Simulation summary

We ran DFT (LDA) on the (110) face of zinc blende gallium(III) nitride in F$\bar{4}$3m, cubic (6.4 Å slab) and found that its calculated band gap is 1.67 eV. When bulk GaN (zincblende, F-43m) is measured, the band gap is 3.3 eV (0 K, direct). When the (11$\bar{2}$0) face of AgIn in P$\bar{6}$m2, hexagonal (8.1 Å slab) is calculated with DFT-r2SCAN, the work function is 4.23 eV. When HfSn$_{3}$Si$_{2}$Ge$_{2}$O$_{16}$ in Pmm2, orthorhombic is calculated with MACE-MPA-0 (machine-learned potential), the bulk modulus is 209 GPa. We ran DFT-PBEsol on umangite (Cu$_{3}$Se$_{2}$) and found that its lattice constant a is 6.238 Å and its lattice constant c is 4.333 Å. Experiment gives it a = 6.406, c = 4.279 Å (Cu3Se2 type, tP10). When Rb$_{6}$ClBr$_{5}$ in C2/m, monoclinic is calculated with HSE06@PBE, the calculated band gap is 5.27 eV. We ran optB86b-vdW on the (100) face of Cu2Sb-type manganese aluminum germanide (7.7 Å slab) and found that its work function is 4.71 eV. We ran DFT-PBE on a neutral Al antisite on the Cu site in NiCuAl in Imm2, orthorhombic (pure-element reservoirs, 27-atom supercell) (remark: doubtful) and found that its formation energy is -0.39 eV. When the (11$\bar{2}$0) face of Ti$_{2}$CN in R$\bar{3}$m, rhombohedral (9.0 Å slab) is calculated with DFT-PBEsol, the mean distance to the nearest neighbour is 2.046 Å, the distance between the film's outermost nuclei is 7.573 Å and the shortest distance between two atoms is 1.985 Å. We ran DFT-PBE on As on the O site (site 4 of 4) in Hf$_{2}$TiSnO$_{8}$ in P2, monoclinic (1 out of 32) (remark: doubtful) and found that its substitution energy is 6.67 eV. When a neutral Co-on-Fe antisite (next to 2 Co and 10 Ni) in Fe3CoNi8 in Cmmm (24-atom cell, from the pure elements) is calculated with DFT-r2SCAN (remark: doubtful: it includes the strain energy of another functional's geometry), the formation energy is 0.56 eV. When S on the P site (site 2 of 3) in InGa$_{5}$P$_{3}$As$_{3}$ in Cm, monoclinic (S doping level: 16.7%) is calculated with DFT-PBEsol, the lattice constant a is 13.15 Å, the lattice constant b is 4.039 Å, the lattice constant c is 11.18 Å, the mean distance from the doped site to its 4 nearest neighbours is 2.480 Å and the change in volume per atom is 1.098 %. We ran HSE06@PBE on the (001) face of disodium sulfide in Pnma, orthorhombic (4.2 Å slab) and found that its calculated band gap is 2.48 eV. When MgGdGa in P$\bar{6}$2m, hexagonal is calculated with DFT-r2SCAN (remark: doubtful), the density of states within about 0.2 eV of the Fermi level is 0.255 states/eV per atom and the spin polarisation near the Fermi level is 22.33 %. When Cd on the Mg site in AlB2-type magnesium diboride in P6/mmm, hexagonal (1 out of 8) is calculated with DFT-PBE, the density of states within about 0.4 eV of the Fermi level is 0.219 states/eV per atom. We ran SevenNet-0 (machine-learned potential) on the (001) face of Na$_{2}$FeCdAs$_{2}$ in P$\bar{4}$m2, tetragonal (21.6 Å slab) and found that its surface energy is 0.15 J/m2. When HfZr$_{3}$O$_{4}$S$_{2}$Te$_{2}$ in P1, triclinic is calculated with DFT-r2SCAN (remark: doubtful: it includes the strain energy of another functional's geometry), the energy of mixing from Zr2O2STe and Hf2O2STe in the P21 structure is -1.247 meV/atom. We ran DFT-PBE on a sheet of In4Ga4Se5S3 and found that its electron effective mass is 0.20 m_e. We ran DFT-r2SCAN on vacancy-ordered double perovskite rubidium hexabromostannate(IV) and found that its lattice constant a is 10.75 Å, its density is 4.114 g/cm³, its mean distance to the nearest neighbour is 2.884 Å and its shortest distance between two atoms is 2.622 Å. Experiment gives it a = 10.6 Å (J1_1 (K2PtCl6 type), diffraction). We ran WC on a neutral interstitial Cu atom in Ba$_{2}$Ta$_{2}$O$_{7}$ in Imma, orthorhombic (pure-element reservoirs, 44-atom supercell) (remark: doubtful: it includes the strain energy of another functional's geometry) and found that its formation energy is 3.12 eV. When the (001) surface of scheelite-type PbWO4 in I41/a (6.0 Å film) is calculated with DFT-PBE, the ionization potential is 5.91 eV. We ran PBE+D3(BJ) on a 2D sheet of ordered GaTe$_{0.25}$Se$_{0.75}$ in P2/m, monoclinic (1 ML) (remark: doubtful) and found that its electron affinity is 3.79 eV. We ran DFT-PBEsol on the (10$\bar{1}$0) face of MoIr in R$\bar{3}$m, rhombohedral (3.9 Å slab) and found that its work function is 4.82 eV. We ran DFT-PBEsol on a neutral Hf vacancy in HfTiO4 in P21212 (24-atom cell) and found that its mean outward shift of the defect site's first shell of neighbours is 0.128 Å and its largest shift of a host atom is 0.241 Å. When the (001) surface of Mo2CoS4 in C2/m (16.1 Å film) is calculated with DFT-PBE, the density of states within about 0.2 eV of the Fermi level is 0.599 states/eV per atom.